Calculated properties

When HfIr2Cu [P4/mmm] is calculated with DFT-LDA, the volume per atom is 14.3 Å³/atom. When Mg2HgZnS4 [I-42m] is calculated with HSE, the volume per atom is 22.7 Å³/atom.